Mg$_2$NSc (#166) by DFT-LDA -> elastic stiffness constant C$_{44}$ 17.86 GPa, Poisson's ratio (Hill) 0.310, polycrystalline longitudinal elastic wave velocity v$_l$ 6.369 km/s, polycrystalline transverse sound velocity 3.344 km/s, elastic-constant Debye temperature T$_D$ 434.7 K
Ge$_2$Se$_3$Sr (#71) by revTPSS -> atomic volume 24.5 A^3/atom